First-principles data

DFT (PBEsol) predicts that the band of the Ti-F stretch of F bonded to Ti (one mode per cell) on fluorinated rutile TiO2(110), with 5.2 terminal F and 5.2 bridging F per nm² (1.1 nm² cell) (remark: not checked against measurements; one of several forms of this termination; rough, from few k-points) has an IR intensity per cell summed over both in-plane directions of 19 km/mol.
PBEsol ΔSCF on r²SCAN+rVV10 geometries predicts that a C atom (bonded to 3 H and O) of intact adsorbed MeOH on chlorinated m-HfO2(-111) slab with Cl densities of 2.3 nm⁻² (terminal) and 6.9 nm⁻² (bridging) (at a coverage of 0.76/nm²) (remark: not checked against measurements) has a C 1s XPS chemical shift from C bound to 3 H and one O in gaseous methanol of -0.28 eV.
DFT (PBEsol) predicts that the band of the scissor of NH2 bonded to Si (4 modes per cell) at the reacting site before the step N-H* + MoO2Cl2 → N-MoO2Cl* + HCl on Si(100)-(2×1), with one NH2 and one H on each dimer, and every NH2 on the same side of the row (1.2 nm² cell) (remark: not checked against measurements) has an infrared band strength per cell for out-of-plane polarisation of 37 km/mol.
non-spin-polarized r²SCAN+rVV10//rev-vdW-DF2 gives CH2N* decomposition to HCN* + H* on NiSi(010) (remark: the same calculation in rev-vdW-DF2 missed its lab check; these minima needn't be the lowest) an activation barrier of the forward step, referenced to the local minimum just before the saddle point of 0.144 eV and a barrier of the reverse reaction from the nearest minimum on the product side of the transition state of 0.263 eV.